DFT results

| Formula | Space group | Case | Theory | Remark | Result |
|---|---|---|---|---|---|
| MnGa3Nb11WO36 | P1 | - | r2SCAN meta-GGA | the magnetic order is undecided | magnetization 0.10 T |
| BaCa2Ru2O7 | P42/mnm | (111) surface | r2SCAN+rVV10 | - | surface energy γ 1.3 J/m² |
| orthorhombic TiCoNi13Zn8GaAl6 | Amm2 | - | r2SCAN meta-GGA | - | ρ_calc 7.52 g/cm³; energy above the lowest-energy combination of other phases 33 meV/atom; crystal binding energy relative to isolated atoms 3.96 eV per atom; N(EF) 0.49 per eV per atom |
| Zn4HfTe6 | P-3m1 | - | r2SCAN meta-GGA | - | modulus of rigidity (G) 13 GPa; modulus of elasticity 33 GPa |
| rhombohedral AlGeTe | R-3m | - | the study of doping limits (r2SCAN+rVV10, against HSE06's band edges) | - | p-type dopability limit above the valence band edge -0.66 eV |
| orthorhombic potassium metatitanate (K2TiO3) | Cmcm | - | r2SCAN meta-GGA | - | magnetic moment per atom 0.0 μ_B/atom |
| triclinic VWO5 | P-1 | - | r2SCAN+U | - | ρ_calc 5.80 g/cm³ |
| paracostibite cobalt sulfoantimonide | - | - | an optimally tuned hybrid (PBE-based) | - | SR exact-exchange weight from optimal tuning 8.4 %; Wannier function spread (tuning orbital) 4.67 Å² |
| tetragonal IrCu2Zn (102) surface | P4/nmm | - | r2SCAN meta-GGA | - | vacuum work function 4.7 eV |
| monoclinic elemental tantalum (Ta) | P2/m | - | DFT (PBEsol) | - | magnetic moment per atom 0.0 μ_B/atom |
| rhombohedral ordered IrSn1.5Ge0.5 | R3m | - | r2SCAN meta-GGA | - | formation enthalpy -0.2 eV per atom |
| trigonal Sc7Zr11HgB34Bi | P3m1 | - | DFT (PBEsol) | - | atomic volume 11 Å3/atom |
| rhombohedral Pt2Au3 | R-3m | - | r2SCAN meta-GGA | - | modulus of rigidity (G) 36 GPa; modulus of elasticity 101 GPa |
| trigonal arsenic(III) telluride (As2Te3) | P-31c | scheme: MBD-FI, parts: layers | HSE06 without dispersion (on r2SCAN+rVV10's structures) | - | exfoliation energy (HSE06, no vdW correction) 0.0 meV/Å² |
| tetragonal NaTa10Nb4W7Bi2 | P4/mmm | - | r2SCAN meta-GGA | - | calculated energy band gap 0.0 eV |
| triclinic thallium(I) metaborate (TlBO2) | P-1 | - | r2SCAN meta-GGA | - | bulk elastic modulus 16 GPa |